Compound; Symmetry; Method; Remark; Result
HgZnSi2O6; R3; SevenNet-l3i5+D3(BJ) (machine-learned potential); -; bulk modulus K 241 GPa
Bi2Ba5OSe; P4/mmm; AK13; -; "relative permittivity ε_r (electronic contribution, averaged over directions) 7.052; directionally averaged long-wavelength refractive index 2.656"
Cd4Zn2SeTe5; P3m1; revPBE0; -; calculated band-gap energy 2.03 eV
Ti3Au; P4/mmm; r2SCAN; without LO-TO splitting; top zone-centre optical mode 272 cm-1